Computed values

formula, system, method, remark, electronic reaction energy [eV], reaction free energy with each gas at 1 bar (200 °C) [eV], reaction free energy with each gas at 1 bar (300 °C) [eV], reaction free energy with each gas at 1 bar (400 °C) [eV]
reaction Ti(N(CH3)2)4(g) → Ti(s) + 4 HCN(g) + 2 H2(g) + 4 CH4(g), -, optB88-vdW//rev-vdW-DF2, "this method missed its lab check, putting depositions too far uphill", 6.93, -0.12, -1.39, -2.64
"deposition of Al3Ta(s) from TaI5(g) and 3 Al(CH3)3(g), releasing 2 C2H6(g) and 5 CH3I(g)", -, rev-vdW-DF2, "this method missed its lab check, putting depositions too far uphill", 0.80, 0.03, -0.16, -0.34
reaction Ru(C6H6)(chd)(g) + 6 NH3(g) → Ru(s) + C6H6(g) + 6 HCN(g) + 10 H2(g), "chd: 1,3-cyclohexadiene", r2SCAN+rVV10//rev-vdW-DF2, "this method missed its lab check, putting depositions too far uphill", 13.36, 4.55, 3.19, 1.81
the reaction WCl6(g) + 6 SiH(CH3)3(g) → W(s) + 6 SiCl(CH3)3(g) + 3 H2(g), -, r2SCAN+rVV10//rev-vdW-DF2, "this method missed its lab check, putting depositions too far uphill", -5.30, -6.46, -6.68, -6.90